DFT results

## tetragonal MgZn<sub>3</sub>Se<sub>4</sub> (magnesium zinc selenide) (space group I-42m, #121)
r²SCAN results
modulus of rigidity (G): 26 GPa
Young's modulus (Y): 68 GPa

## tetragonal Y<sub>2</sub>Si (yttrium silicide) (space group I4/mmm, #139)
r²SCAN results
modulus of rigidity (G): 47 GPa
Young's modulus (Y): 115 GPa